Computed values

compound	case	theory	remark	result
amorphous Si0.27Al0.21Te0.52O1.895	-	r2SCAN+rVV10	a learned potential made the glass; this method failed its lab check; its conductivities tend to be low	Allen-Feldman thermal conductivity at 100 K 0.303 W m-1 K-1; Allen-Feldman thermal conductivity at 150 K 0.394 W m-1 K-1; Allen-Feldman thermal conductivity at 200 K 0.456 W m-1 K-1; Allen-Feldman thermal conductivity at 250 K 0.500 W m-1 K-1; Allen-Feldman thermal conductivity at 400 K 0.575 W m-1 K-1; Allen-Feldman thermal conductivity at 500 K 0.600 W m-1 K-1
amorphous Se0.6As0.4	holes trapped by the film itself, avg. over sites	hybrid DFT (HSE06)	this method missed its lab check; a learned potential made the glass	+2 → +1 charge transition level above the valence band top, atoms fixed in the relaxed structure of charge state +2 1.11 eV; vertical charge transition level below the CBM, charge +2 to +1 0.81 eV; +1 → 0 charge transition level above the valence band top, atoms fixed in the relaxed structure of charge state +1 0.68 eV; vertical charge transition level below the CBM, charge +1 to 0 1.22 eV